{"formula": "NbIn2S2", "sg": "#160", "xc": "optB88-vdW", "net magnetization [μ_B/atom]": 0.00}
{"formula": "SnAlBa", "sg": "#187", "xc": "DFT (r2SCAN)", "net magnetization [μ_B/atom]": 0.00}